Calculations on solid Co(C9H15O2)3 (C9H15O2 has SMILES CCCCC(C(C)=O)=C(C)[O-]) (molecular crystal, space group P-1, Z = 2 in the primitive cell) with r²SCAN+rVV10//rev-vdW-DF2 (remark: the same calculation in rev-vdW-DF2 missed its lab check on differences between like compounds) yield a static energy of sublimation ΔE_sub, phonons and molecular vibrations excluded of 211.8 kJ/mol and a ΔH_subl at T = 298 K of 207.3 kJ/mol.

Calculations on Al impurity at the hcp Ru (10-13)[1-210] symmetric tilt GB (on Ru sites, solute coverage 2.25 atoms/nm²) with r²SCAN + Landauer transport (remark: this method missed its lab check on pure metals' clean boundaries; may not be converged) yield a solute contribution to the specific grain boundary resistance of 0.159 fΩ m², an ASR (area-specific resistance) of 0.477 fΩ m², a ⟨R⟩, average electron reflection probability of 45.6 % and a G/A (Landauer) of 0.9558 ×10¹⁵ S/m².

With LAK on r²SCAN geometries, we obtain for an O atom (bonded to 1 In and 3 Zn; 3.28 Å from the defect) at an O vacancy (charge +2; the missing O was bonded to 2 In and 2 Zn; nearest metals In at 1.8 Å, Zn at 2.2 Å, Zn at 2.5 Å, In at 2.9 Å and Zn at 3.2 Å) in non-crystalline In-Zn oxide of metal composition In:Zn = 1:5 (remark: such values missed their lab check; a learned potential made the glass) a ¹⁷O C_Q of 2.76 MHz.

With PBE0-D3(BJ)/SMD//B3LYP-D4, we obtain for the splitting of the silicon model compound Si(SiH3)2(OH)-SiH3 at the Si-Si bond by HF in water (1 further explicit water, etchant at 1 mol/L, associative path) (remark: this method missed its lab check; the change with temperature is unreliable; a lower path may exist) a lg(k/s⁻¹) per bond from Eyring theory at 80 °C and c(etchant) = 1 mol/L of -10.4.